Computed values

A gain peak (mostly the symmetric Ge-H stretch of GeH3 bonded to Si) in the infrared difference spectrum (after less before, reacting groups only, field normal to the surface, 20 cm-1 line width) of the step GeH4(g) → GeH3* + H* (at two neighbouring top atoms (bare Si and bare Si)) on otherwise H-covered Si(111) (1.2 nm² cell) was studied in r2SCAN+rVV10 (remark: not checked against measurements; this method's intensities are noisy on Si and Ge, and weak ones by twofold or more; the product may have lower forms), where its ΔIIR gained per cell (equal-height single line) equals 31 km/mol. polar orthorhombic (Pca21) Hf0.5Zr0.5O2 with Ce on 6.25% of the cation sites ((111) film at +1% biaxial strain, one quasi-random Hf15Zr15Ce2O64 cell, single domain, axis 1 the long one and 3 along the polarization as counted from fluorite) was studied in r2SCAN+rVV10 (remark: not checked against measurements), where its piezoelectric coefficient e33 equals -1.48 C/m², its piezoelectric coefficient e31 equals -1.89 C/m², its piezoelectric coefficient e32 equals -1.70 C/m², its piezoelectric coefficient e15 equals -0.27 C/m² and its piezoelectric coefficient e24 equals 0.68 C/m². Within r2SCAN on HSE06 geometries, sulfur replacing oxygen (S(O)) in c-In2O3 (charge +1, spin 1/2, about C1 symmetry, nucleus: In with 6 O at 2.16 to 2.23 Å, 3.5 Å from the atom with the most spin) (remark: this charge is never the stable one) is found to have a NQCC of ¹¹⁵In of 156 MHz and a net unpaired spin inside the atomic Voronoi polyhedron of -0.004 electrons. Within r2SCAN+rVV10, the band of the twist of NH2 bonded to two Hf (mixed with the wag of NH2 bonded to two Hf; 4 modes per cell) on aminated monoclinic HfO2(001), with 3.8 bridging NH2 and 3.8 bridging OH per nm² (1.1 nm² cell) (remark: such values missed their lab check in r2SCAN+rVV10) is found to have an ω_harm (intensity-weighted mean) of 687 cm^-1 and a harmonic frequency of the deuterated isotopologue (D replacing H) of 489 cm^-1. Within B3LYP-D4/C-PCM, aqueous Ga-As scission with H3PO4 as the etching species (Ga(OH)2(H2O)-AsH2 cluster for GaAs) (1 further explicit water, etchant at 1 mol/L, a path on which the metal first binds the new group) (remark: this method missed its lab check; the metal has fewer neighbors than in many solids, so may react far more easily than its film; the metal may hold too few waters; ωB97M-V's barriers on metals are below measured ones) is found to have a G(top) − G(bottom) at 25 °C for the two points that set the ωB97M-V barrier of 66.3 kJ/mol. The reaction O(g) → O(surface) on initially bare TiN(100), after adsorbing 5.6 O per nm² (0.71 nm² cell) was studied in r2SCAN+rVV10 (remark: not checked against measurements; a rebuilt layer, which a real surface needn't reach), where its integral reaction energy at this coverage, averaged from zero coverage equals -6.31 eV. CHCHCCH(ads) → CHCHCC(ads) + H(ads) on the Ru(10-15) surface was studied in RPBE//rev-vdW-DF2 (remark: not checked against measurements), where its ΔE of reaction with adsorbates at infinite separation equals -0.35 eV. polar Pca2₁ ZrO2 containing Mg on 3.12% of cation sites together with compensating O-site vacancies on 1.56% of O sites (stress-free, one quasi-random Zr31MgO63 cell, uniform polarization reversal with the polar and spacer layers swapping roles) was studied in LDA (remark: not checked against measurements), where its switching barrier Eb equals 39.1 meV per formula unit, its energy of the polarization-reversed state with respect to the starting state, for a fixed dopant arrangement equals 21.4 meV per formula unit and its switched charge density along c divided by two (Ps) equals 52.1 μC cm⁻².